* Fe8S4Te3Se (space group #107): PET-OMat-S (machine-learned potential) (remark: doubtful: it includes the strain energy of another functional's geometry) ΔH_mix relative to Fe2SSe (P4mm) and Fe2STe (P4mm) -0.902 meV per atom